Simulation summary

formula & symmetry & case & functional & remark & result \\
\hline
monoclinic Rb$_4$HCl$_2$Br & P2/m & under uniaxial strain of +1% in the [100] direction, other dimensions fixed & B1WC & - & calculated lowest direct bandgap 4.814 eV \\
trigonal CsSrInI$_6$ & P312 & - & PET-MAD-S 1.6 (machine-learned potential) & without LO-TO splitting & highest-frequency Γ mode without LO–TO splitting 147 cm⁻¹ \\
orthorhombic CuNiO$_2$ & Pmmm & - & DFT-r2SCAN & - & electronic density of states near the Fermi level (within about 0.4 eV) 0.302 states/eV per atom; spin polarization around the Fermi energy -35.49 %; highest spin magnetic moment among all atomic sites 1.602 Bohr magnetons \\
hexagonal TiSi$_2$C$_3$ & P6$_3$mc & under uniaxial strain of +3% in the [0001] direction & DFT-r2SCAN & - & E$_{strained}$ − E$_{unstrained}$ 12.49 meV atom⁻¹; axial stress under uniaxial loading (tensile positive) 11.85 GPa \\
tetragonal WRu$_2$Si & P4/mmm & - & DFT-PBEsol & - & electronic density of states near the Fermi level (within about 0.2 eV) 0.574 states/eV per atom; Fermi velocity averaged over the Fermi surface 5.292 10⁵ m/s; polycrystalline shear modulus in the Voigt-Reuss-Hill approximation 154.2 GPa; Hill Young's modulus E$_H$ 397.4 GPa; C11 568.1 GPa; C12 138.6 GPa \\
rhombohedral SnSb$_2$Te$_4$ & R$\bar{3}$m & under uniaxial strain of -1% in the [1$\bar{1}$00] direction & LC-ωPBE & - & calculated lowest direct bandgap 3.490 eV \\
monoclinic Ga$_2$S$_2$Se & Cc & - & PBEsol+D3(BJ) & - & calculated electronic band gap 1.72 eV \\
Sr2Mn2SnGe & Imma & - & optB88-vdW & not the ground state & electronic density of states near the Fermi level (within about 0.4 eV) 0.875 states/eV per atom; spin polarization around the Fermi energy -18.59 %; highest spin magnetic moment among all atomic sites 3.302 Bohr magnetons \\
tetragonal BaMg$_4$Ga$_2$Si & P4/mmm & - & r2SCAN+rVV10 & - & electronic density of states near the Fermi level (within about 0.2 eV) 0.325 states/eV per atom \\
rhombohedral BSe & R$\bar{3}$m & -0.8% (0001) biaxial strain & r2SCAN+D4 & - & E$_{strained}$ − E$_{unstrained}$ 1.966 meV atom⁻¹; average in-plane stress (σ$_{xx}$ + σ$_{yy}$)/2 (tensile > 0) -2.402 GPa \\
rhombohedral Ga$_3$AlP$_2$Sb$_2$ & R3m & - & DFT (LDA) & - & formation energy from the elements -0.23 eV atom⁻¹ \\
tetragonal NbSiP & P4/nmm & shear strain of +3% between the [001] and [110] directions & PET-OMAD-S (machine-learned potential) & - & E$_{strained}$ − E$_{unstrained}$ 3.707 meV atom⁻¹; shearing stress 2.463 GPa \\
trigonal CaTc$_2$O$_8$ & P$\bar{3}$m1 & - & rVV10 & - & bulk modulus B 24 GPa \\
monoclinic Li$_2$Ga$_2$Se$_3$Te & C2 & - & DFT-r2SCAN & without LO-TO splitting & highest-frequency Γ mode without LO–TO splitting 338 cm⁻¹ \\
tetragonal Zr$_4$MgSn & I422 & - & rev-vdW-DF2 & doubtful: it includes the strain energy of another functional's geometry & formation energy from the elements -0.14 eV atom⁻¹ \\
rhombohedral Y$_4$AuZn$_2$Al & R$\bar{3}$m & - & DFT-PBEsol & - & lowest zone-centre optic mode frequency (negative when imaginary) 59.11 cm⁻¹; ab-plane electron-phonon resistivity at 300 K 56.66 μΩ·cm; 300 K lattice-scattering resistivity along c 70.48 μΩ·cm; EPC constant λ 0.557; conduction-electron mean free path at 300 K 3.266 nm \\